Simulation summary

ThGeO4 in I41/a, (001) surface by r2SCAN meta-GGA → surface energy 1.08 J/m²
Ag4TeSe5 in I4/m, (231) surface by r2SCAN+rVV10 → surface energy 0.58 J/m²